First-principles data

compound; symmetry; case; method; computed band gap [eV]
monoclinic C2N4O4Te3; C2/c; uniaxially strained by +3% along [100], zero transverse strain; HSEsol; 1.29